Computed values

* rhombohedral LaFeO3 in R-3c, -3% uniaxial strain along [0001], other dimensions held: r²SCAN+rVV10 net moment 0.92 μB per atom [experimental value: unstrained LaFeO3 (orthorhombic perovskite, Pnma): saturation moment per atom 0.0088 μB (single crystal, in a saturating field, weak ferromagnetic moment of canted antiferromagnet, bulk)]
* HfGe in P6₃/mmc, relaxed from the NiAs structure type: PBEsol volume 20.2 Å³ per atom
* BiTeF in P3m1: HSE06+D3 volume 25.7 Å³ per atom
* Zn₄S₃Se in P4̄m2: DD-RSH-CAM theoretical smallest direct gap 3.685 eV
* Cd₄SSe₃ in R3m, +1% isotropic strain within the (0001) plane: r²SCAN energy relative to the unstrained cell 1.519 meV/atom, mean in-plane stress, positive in tension 0.867 GPa
* Ag₂PdNiO₄ in P2/m, under biaxial strain of +2% in the (001) plane, other dimensions fixed: vdW-DF-cx theoretical band gap 0.00 eV
* Zn₃Ba in P4/mmm: r²SCAN volume 22.5 Å³ per atom
* lanthanum orthoantimonate (LaSbO₄) in C2/c: r²SCAN mean electron mass 0.49 electron masses
* SnCsH in Ama2: r²SCAN lowest optical phonon at the zone centre (negative if imaginary) 38.50 cm⁻¹
* Pd₂TiCa in P4/mmm, at the lattice parameters of CaTiNi₂: r²SCAN density of states within about 0.2 eV of the Fermi level 0.766 states/eV per atom, Drude plasma energy (mean over directions) 4.610 eV, Drude plasma energy (in the basal plane) 5.026 eV, Drude plasma energy (along c) 3.639 eV, resistivity times mean free path, ρλ (mean over directions) 10.75 10⁻¹⁶ Ω m², resistivity times mean free path, ρλ (in the basal plane) 9.851 10⁻¹⁶ Ω m²
* LuYLa₂O₆ in P2₁/c: PBEsol lowest optical phonon at the zone centre (negative if imaginary) 69.74 cm⁻¹, mean electronic relative permittivity 4.717, long-wavelength refractive index (mean over directions) 2.172
* Pb2BiNbO6 in C2/m: PBEsol lowest optical phonon at the zone centre (negative if imaginary) -66.82 cm⁻¹, mean electronic relative permittivity 7.784, long-wavelength refractive index (mean over directions) 2.790